Within PET-OMAD-S (machine-learned potential), tetragonal ZrOS (P4/nmm, no. 129) (-1% uniaxial strain along [110]) is found to have a lowest optical phonon at the zone centre (negative if imaginary) of 162.1 cm⁻¹.
Within MACE-MPA-0 (machine-learned potential), Pb2TiSiO6 (Fm-3m, no. 225) is found to have a lowest optical phonon at the zone centre (negative if imaginary) of 50.75 cm⁻¹.
SnSi5 (P3m1) was studied in DFT-LDA, where its lowest optical phonon at the zone centre (negative if imaginary) equals 69.98 cm⁻¹.
CsRbGe2I6 (Pm) was studied in PET-MAD-S 1.6 (machine-learned potential), where its lowest optical phonon at the zone centre (negative if imaginary) equals 15.17 cm⁻¹.
MnAs2O6 (P-31m, no. 162) was studied in PET-OMat-S (machine-learned potential), where its lowest optical phonon at the zone centre (negative if imaginary) equals 158.0 cm⁻¹.
Within DFT (PBE), Mg2SSe (P3m1, no. 156) (at 4 GPa) is found to have a lowest optical phonon at the zone centre (negative if imaginary) of 65.64 cm⁻¹ and a mean electronic relative permittivity of 4.356.
Ti4ZnSiC2 (P-6m2, no. 187) was studied in PET-OMat-S (machine-learned potential), where its lowest optical phonon at the zone centre (negative if imaginary) equals 90.25 cm⁻¹.
InAl2As3 (I-4m2, no. 119) (on the lattice of InAl2Sb3) was studied in DFT (PBEsol), where its lowest optical phonon at the zone centre (negative if imaginary) equals 66.86 cm⁻¹.
Within MACE-MPA-0 (machine-learned potential), stannite Cu2ZnSiS4 (I-42m, no. 121) is found to have a lowest optical phonon at the zone centre (negative if imaginary) of 79.86 cm⁻¹.
Within SevenNet-0 (machine-learned potential), La2NbVO8 (I-4) is found to have a lowest optical phonon at the zone centre (negative if imaginary) of 93.49 cm⁻¹.
Within DFT (PBEsol), Hf2SnSiO8 (I-4m2, no. 119) (+4.5% biaxial strain in the (100) plane) is found to have a lowest optical phonon at the zone centre (negative if imaginary) of -47.27 cm⁻¹, a mean electronic relative permittivity of 4.468 and a long-wavelength refractive index (mean over directions) of 2.114.
antiperovskite Sc3InN (-3% biaxial strain in the (001) plane) was studied in PET-MAD-S 1.6 (machine-learned potential), where its lowest optical phonon at the zone centre (negative if imaginary) equals 158.2 cm⁻¹.
Within PET-OMat-S (machine-learned potential), SiGe (P-3m1, no. 164) (-4.5% uniaxial strain along [0001], other dimensions held) is found to have a lowest optical phonon at the zone centre (negative if imaginary) of 61.14 cm⁻¹.
Within PBE+D3(BJ), BiAlSe3 (R3c, no. 161) is found to have a lowest optical phonon at the zone centre (negative if imaginary) of 49.36 cm⁻¹.
Within DFT-LDA, ScInN2 (P4/mmm, no. 123) (+1.2% uniaxial strain along [110]) is found to have a lowest optical phonon at the zone centre (negative if imaginary) of 141.1 cm⁻¹.
Within r2SCAN meta-GGA, In2Se (I4/mmm) (remark: doubtful: it relaxed to a cell whose proportions differ from the given one's by over 8%) is found to have a lowest optical phonon at the zone centre (negative if imaginary) of 39.86 cm⁻¹.
Within DFT (PBEsol), RbYOTe (Pmm2) (-0.75% biaxial strain in the (001) plane) is found to have a lowest optical phonon at the zone centre (negative if imaginary) of 46.56 cm⁻¹.
Within SevenNet-0+D3(BJ) (machine-learned potential), Cd2SSe (R3m, no. 160) (+1.5% biaxial strain in the (0001) plane, other dimensions held) is found to have a lowest optical phonon at the zone centre (negative if imaginary) of 39.71 cm⁻¹.
Within DFT (PBEsol), a free-standing 2D crystal of In2SeS (+4% uniaxial strain in its plane, at right angles to a shortest lattice vector) is found to have a lowest optical phonon at the zone centre (negative if imaginary) of 38.14 cm⁻¹.
Zn2SSe (P3m1, no. 156) (-0.75% uniaxial strain along [0001]) was studied in DFT (PBEsol), where its lowest optical phonon at the zone centre (negative if imaginary) equals 55.65 cm⁻¹, its mean electronic relative permittivity equals 6.590 and its long-wavelength refractive index (mean over directions) equals 2.567.
ZnSe (P6_3mc, no. 186) (on the lattice of ZnS) was studied in DFT (PBE), where its lowest optical phonon at the zone centre (negative if imaginary) equals 27.45 cm⁻¹ and its mean electronic relative permittivity equals 6.906. Experimentally, unstrained ZnSe (cubic, F-43m) has an electronic permittivity of 5.9.
Within optB88-vdW, delta2-MoN is found to have a lowest optical phonon at the zone centre (negative if imaginary) of 147.4 cm⁻¹.
In2Ga2AsBi3 (R3m, no. 160) was studied in MACE-MPA-0+D3(BJ) (machine-learned potential), where its lowest optical phonon at the zone centre (negative if imaginary) equals 24.23 cm⁻¹.
Within r2SCAN+rVV10, alpha-GeTe is found to have a lowest optical phonon at the zone centre (negative if imaginary) of 97.22 cm⁻¹.
Within DFT (PBEsol), Hg2SeTe (P3m1, no. 156) is found to have a lowest optical phonon at the zone centre (negative if imaginary) of 27.49 cm⁻¹.
Within PET-OMat-S (machine-learned potential), LiNd2AgBi4 (P-4m2, no. 115) is found to have a lowest optical phonon at the zone centre (negative if imaginary) of 39.30 cm⁻¹.
Within PET-OMat-S+D3(BJ) (machine-learned potential), RbCuTiN2 (P-4m2, no. 115) is found to have a lowest optical phonon at the zone centre (negative if imaginary) of 67.39 cm⁻¹.
GeSi7 (Pm) was studied in DFT-LDA, where its lowest optical phonon at the zone centre (negative if imaginary) equals 82.81 cm⁻¹.
Within DFT (PBE), Si3C (P-4m2) is found to have a lowest optical phonon at the zone centre (negative if imaginary) of 188.2 cm⁻¹.
Within DFT (PBEsol), YCd3 (Fm-3m, no. 225) (at 3 GPa) is found to have a lowest optical phonon at the zone centre (negative if imaginary) of 109.4 cm⁻¹.
KMgScN2 (P-4m2) (+2.4% uniaxial strain along [001], other dimensions held) was studied in PBE+rVV10L, where its lowest optical phonon at the zone centre (negative if imaginary) equals 48.27 cm⁻¹.
Within SevenNet-l3i5 (machine-learned potential), KLaZr2O6 (Pmm2, no. 25) is found to have a lowest optical phonon at the zone centre (negative if imaginary) of 44.44 cm⁻¹.